Computed values

Task: estimate the r2SCAN on HSE06 geometries result for P on C's site next to interstitial O in 4H-SiC (P63mc) (4H polytype, charge 0, spin 1/2, on the quasi-cubic site of C, about C1 symmetry) (remark: this charge is never the stable one; probably depends on the cell's size; sensitive to the k-mesh).
Answer: integrated spin density summed over all C sites 0.28 electrons, integrated spin density summed over all O sites 0.02 electrons, integrated spin density summed over all P sites 0.06 electrons and integrated spin density summed over all Si sites 0.65 electrons